{"compound": "CaInAs", "space_group": "P4/nmm", "method": "r²SCAN+rVV10", "Vzz at the Ca nucleus [×10²¹ V/m²]": 3.51, "asymmetry parameter of the electric field gradient at Ca": 0.00, "magnitude of e²qQ/h at the Ca site [MHz]": 3.46, "highest-frequency Ca NQR line [MHz]": 0.742, "Vzz at the In nucleus [×10²¹ V/m²]": -20.9, "asymmetry parameter of the electric field gradient at In": 0.00}
{"compound": "Ta3FeAl2C", "space_group": "Fd-3m", "method": "r2SCAN", "minimum tantalum–carbon bond distance d_min [Å]": 2.19, "minimum iron–aluminum bond distance d_min [Å]": 2.50}
{"compound": "monoclinic IrTi2Se6", "space_group": "C2/m", "method": "r²SCAN+rVV10", "average Ti Bader charge [e]": 1.68, "average Ir Bader charge [e]": 0.14, "average Se Bader charge [e]": -0.58}
{"compound": "orthorhombic Zn6Rh", "space_group": "Cmmm", "method": "r2SCAN", "ε1 at 633 nm": -0.93, "optical dielectric constant (imaginary part, 633 nm)": 14}